Simulation summary

sodium rhodium vanadium selenide (Na3Rh2VSe6) (C2/m, monoclinic) by r2SCAN → calculated minimum direct band gap 0.51 eV
rubidium strontium thorium selenide (Rb2SrThSe4) (P2/m, monoclinic) by HSE06 → calculated minimum direct band gap 2.75 eV, calculated SOC-corrected band gap 2.67 eV, calculated minimum vertical band gap in the presence of SOC 2.67 eV